{"compound": "BeTlSbCl6", "space_group": "P3", "system": "sheet, 2 layers", "method": "r2SCAN", "remark": "doubtful", "ionization energy [eV]": 4.56}
{"compound": "CaRhGeSi2", "space_group": "I4mm", "system": "(100) surface, 4.2 Å film", "method": "PBEsol", "work function [eV]": 4.32}
{"compound": "lithium zinc orthophosphate(100)", "space_group": "I-4, No. 82", "system": "9.5 Å thin film", "method": "PBEsol", "ionization energy [eV]": 7.73}
{"compound": "B19 VPt", "space_group": "Pmma", "method": "HSE06", "calculated band gap [eV]": 0.00}
{"compound": "SrMgAu2Zn2", "space_group": "P-3m1, No. 164", "method": "PBEsol", "density of states within about 0.2 eV of the Fermi level [states/eV per atom]": 0.401, "shear modulus (Hill average) [GPa]": 27.50, "Young's modulus (Hill average) [GPa]": 72.47, "elastic constant C11 [GPa]": 136.6, "elastic constant C12 [GPa]": 66.49, "elastic constant C13 [GPa]": 37.68}
{"compound": "Sn2BiSbSe5", "space_group": "Cm, No. 8", "system": "neutral Sn-on-Sb antisite defect, 36-atom simulation cell", "method": "optB88-vdW", "calculated gap between filled and empty levels [eV]": 0.000}
{"compound": "Mg3Ni4P4", "space_group": "C2/m, No. 12", "system": "neutral Mg vacancy (6-fold site), 33-atom supercell, elemental reference states", "method": "PBEsol", "formation energy [eV]": 1.37}
{"compound": "L12 Ni3Sn", "space_group": "Pm-3m", "system": "Ag substituting for Sn, 1 in 8", "method": "r2SCAN", "lattice constant a [Å]": 3.683, "mean distance from the doped site to its 12 nearest neighbours [Å]": 2.607, "change in volume per atom [%]": -0.397}
{"compound": "Co3Pt4Ni", "space_group": "I4/mmm, No. 139", "system": "neutral Co vacancy (next to 4 Ni and 8 Pt), 32-atom supercell, elemental reference states", "method": "PBEsol", "formation energy [eV]": 1.18}
{"compound": "strontium orthovanadate", "space_group": "R-3m, No. 166", "system": "Pb-for-Sr substitution (10-fold site), 1/6 substitution", "method": "r2SCAN", "substitution energy [eV]": 4.59}
{"compound": "Ce2Pd2In", "space_group": "P4/mbm, No. 127", "system": "Cd-for-In substitution, 1/6 substitution", "method": "PBEsol", "remark": "doubtful", "density of states within about 0.4 eV of the Fermi level [states/eV per atom]": 3.533, "net spin moment of the cell [μB]": 3.497}
{"compound": "BaZn2AlGe", "space_group": "I4mm, No. 107", "method": "MACE-MPA-0 (machine-learned potential)", "bulk modulus [GPa]": 49}
{"compound": "Ta4WRu(110)", "space_group": "P4/mmm, No. 123", "system": "4.5 Å thin film", "method": "r2SCAN+SOC", "density of states within about 0.2 eV of the Fermi level [states/eV per atom]": 1.311}
{"compound": "YCuSi", "space_group": "P63/mmc, No. 194", "system": "Zn-for-Si substitution, 1/8 substitution", "method": "optPBE-vdW", "density of states within about 0.4 eV of the Fermi level [states/eV per atom]": 0.519}
{"compound": "TlCuF3(100)", "space_group": "I4/mcm, No. 140", "system": "8.9 Å thin film", "method": "r2SCAN", "density of states within about 0.2 eV of the Fermi level [states/eV per atom]": 0.255}
{"compound": "Ir2RhAl3", "space_group": "P4/mmm", "system": "neutral Rh vacancy, 24-atom cell", "method": "HISS", "density of states within about 0.4 eV of the Fermi level [states/eV per atom]": 0.167}